First-principles data

Cd2Sc2O5 (space group R3m)
functional: hybrid DFT (HSE06)
atomic volume: 13.9 Å³ per atom

In3AlP3Bi (space group R3m)
functional: DFT (r2SCAN)
atomic volume: 27.0 Å³ per atom